First-principles data

At the PBE0-D3(BJ)/SMD//B3LYP-D4 level, aqueous Si-N bond scission in Si(NH2)2(OH)-N(SiH3)2 (a cluster representing silicon nitride) by H3PO4 in the presence of H3O⁺ (3 additional explicit water molecules, 1 M preassociated etchant, associative pathway) (remark: this method missed its lab check) shows a Gibbs energy of the fourth transition state relative to the separated reactants (H transfer, 25 °C) of -34.4 kJ/mol, a Gibbs energy of the fourth intermediate relative to the separated reactants (adduct, 25 °C) of -71.0 kJ/mol, a Gibbs energy of the fifth transition state relative to the separated reactants (Si-N breaks, 25 °C) of -52.7 kJ/mol and a Gibbs energy of the product complex relative to the separated reactants (25 °C) of -111.8 kJ/mol.
At the CCSD(T)//ωB97X-D3(BJ) level, the gas-phase dissociative electron attachment e⁻ + Zr(MeCp)Me → Zr(MeCp)⁻ + CH3 (remark: not checked against measurements) shows a thermochemical threshold energy at 0 K of 2.28 eV.
According to LDA, a bilayer of GaSe-type GaInS2 (S-Ga-In-S from the bottom) on GaSe-type GaInS2 (S-In-Ga-S from the bottom) in AbbA BccB stacking (stacking sequence read from the bottom up, capital letters denote anions) (remark: not checked against measurements) has an interlayer spacing between the facing atomic planes of 2.924 Å, an electrostatic potential step (vacuum above minus below) of -13.6 mV, an interlayer shear mode of rigid layers of 17.5 cm-1, an interlayer breathing mode of rigid layers of 28.7 cm-1 and a mean electrostatic potential at the upper layer's atoms minus the lower's of -14.7 mV.
According to harmonic transition-state theory on rev-vdW-DF2, Al(C2H5)* + H* → Al* + C2H6* on the Al-terminated Ni2Al3(10-11) surface (remark: this method missed its lab check on barriers) has a log10 of the forward rate constant in s⁻¹ (200 °C, per site at unit coverages) of -4.5, a log10 of the forward rate constant in s⁻¹ (300 °C, per site at unit coverages) of -1.5, a log10 of the forward rate constant in s⁻¹ (400 °C, per site at unit coverages) of 0.7 and a log10 of the backward rate constant in s⁻¹ (300 °C, per site at unit coverages) of -0.6.
At the r2SCAN level, the S–vacancy pair moving on the Si sublattice in 3C-SiC (F-43m) (path: the lowest for long-range travel, charge +1) (remark: a rival form or path lies close; not checked against measurements) shows a migration barrier at a hydrostatic volume change of -1.5% of 5.783 eV, a migration barrier at a hydrostatic volume change of +1.5% of 5.465 eV, a migration barrier at -2% biaxial strain in the (001) plane in the most favourable orientation of 5.542 eV, a migration barrier at +2% biaxial strain in the (001) plane in the most favourable orientation of 5.111 eV, a migration barrier at -1% strain under uniaxial stress along [110] in the most favourable orientation of 5.695 eV and a migration barrier at +1% strain under uniaxial stress along [110] in the most favourable orientation of 5.556 eV.
According to PBE0-D3(BJ)/SMD//B3LYP-D4, the aqueous cleavage of the Si-C bond of Si(OH)3-CH2Si(OH)3 (a cluster model of SiC or SiCO) by HF2⁻ (3 further explicit waters, etchant at 1 mol/L, associative path) (remark: this method missed its lab check; the change with temperature is unreliable) has a log10 of the Eyring rate per bond in s⁻¹ (80 °C, 1 mol/L of etchant) of -8.8.
At the r2SCAN ΔSCF on HSE06 geometries level, an Al atom (bonded to 4 O at 1.74 to 1.89 Å; 2.6 Å from the defect's centre; 2.2 Å into the amorphous Al2O3 from the interface) at interstitial O (charge 0; 1.4 Å into the amorphous Al2O3 from the interface) in a stack of amorphous Al2O3/amorphous InGaZn4O7 heterostructure (remark: atoms' shifts narrowly missed their lab check; one small model of the interface; includes a wider rearrangement of the stack; atoms move off their sites; the frozen core made Al's shifts 12% off in test molecules) shows a core-level Al 2p binding-energy shift (relative to the mean line inside the amorphous Al2O3 without the defect) of 0.84 eV.
At the PBEsol level, a chlorine adatom on copper (110) (remark: the same calculation in r2SCAN+rVV10 missed its lab check on barriers) shows a hopping diffusion barrier in the easiest direction of 0.206 eV.
At the HSE06-D3(BJ)//r2SCAN+rVV10 level, the reaction Ta-N-H* + AlMe3 → Ta-N-AlMe2* + CH4 (next cycle's ligand exchange; following N-H* + TaCl5 → N-TaCl4* + HCl and then N-TaCl4* + NH3 → N-TaCl3(NH2)* + HCl and then N-TaCl3(NH2)* + NH3 → N-TaCl2(NH2)2* + HCl and then N-TaCl2(NH2)2* + NH3 → N-TaCl(NH2)3* + HCl and then N-TaCl(NH2)3* + NH3 → N-Ta(NH2)4* + HCl; the grafted Ta is bonded to one NH of the surface) on β-Si3N4(0001) surface with 6.0 NH2/nm² and 6.0 NH/nm² (1.50 nm² surface cell) shows a theoretical gap of the thin slab with its surface states (before the step) of 4.10 eV, a highest occupied level of the slab (before the step, relative to vacuum) of -4.96 eV, a lowest unoccupied level of the slab (before the step, relative to vacuum) of -0.86 eV, a theoretical gap of the thin slab with its surface states (after the step, with any gaseous product gone) of 4.22 eV, a highest occupied level of the slab (after the step, with any gaseous product gone, relative to vacuum) of -5.79 eV and a lowest unoccupied level of the slab (after the step, with any gaseous product gone, relative to vacuum) of -1.57 eV.
At the PBEsol on HSE06 geometries level, the Zr_Hf–Ti_Hf complex in HfO2 (Pca2_1) (charge +1, spin 1/2, about C1 symmetry, nucleus: O with 2 Hf at 2.14 to 2.26 Å, 1 Ti at 2.15 Å and 1 O at 2.30 Å, with the most spin) (remark: a lower, rearranged state exists; the electron may be partly the host's own) shows an isotropic ¹⁷O hyperfine coupling a of -32.0 MHz, an axial ¹⁷O hyperfine coupling b (A∥ = a + 2b) of -73.4 MHz, a quadrupole coupling eQVzz/h of ¹⁷O of -6.62 MHz and a net spin on the atom (in its Voronoi cell) of 0.483 electrons.
At the r2SCAN on r2SCAN+rVV10 geometries level, the reaction Si-N + H2 → Si-H + H-N of one molecule with one Si-N bond in amorphous Si46N32C26H28 (SiCN:H, [H] = 21 at.%) (at one 1.84 Å bond picked for a low product, with the attacked Si bonded to 1 N and 3 C, and the leaving N to 3 Si at angles of 84° and 132° to the bond) (remark: not checked against measurements; the glass is a bond-switching model; this glass's gap and easiest reactions may be those of defects) shows an energy of the molecule beside the bond before it reacts (relative to the free gas and the empty glass) of 0.03 eV.
According to HISS, the hydrogen interstitial (H_i) in the vicinity of the monolayer MoS2/a-SiO2 interface (ML MoS2, d = 0.4 Å from interface 1, coordinated by 1 O for q = +1 and by 1 H for q = -1) (remark: one site in one model; a metastable level in HSE06; the defect moves or rebonds away from this site; its depth differs with its charge; the same calculation in HSE06 missed its lab check) has a transition level above valence band of monolayer MoS2 (0/-1) of 1.87 eV.